| crystal | system | functional | remark | IR intensity gain per cell, expressed as a single line of equal peak height [km/mol] |
|---|---|---|---|---|
| (101) surface of α-cristobalite SiO$_2$ with 4.9 Q³ silanols/nm² | gain peak (mostly the antisymmetric C-H stretch of CH3 bonded to C) in the infrared difference spectrum (after less before, reacting groups only, field normal to the surface, 20 cm-1 line width) of the step O-H* + Si(nPr)(OMe)3 → O-Si(nPr)(OMe)2* + MeOH, cell covering 1.6 square nanometres | r2SCAN+rVV10 | not checked against measurements; the product may have lower forms | 26 |
| H/Si(001)-(2×1) | gain peak (mostly the Si-H stretch of SiH bonded to two Si) in the infrared difference spectrum (after less before, reacting groups only, field normal to the surface, 20 cm-1 line width) of the step H* + H* → H2(g) (with both atoms from the first of two neighbouring top atoms that aren't dimerised (SiH-H and SiH-H); each site atom also has an outer H), cell covering 2.4 square nanometres | r2SCAN+rVV10 | not checked against measurements; this method's intensities are noisy on Si and Ge, and weak ones by twofold or more; the product may have lower forms | 6.2 |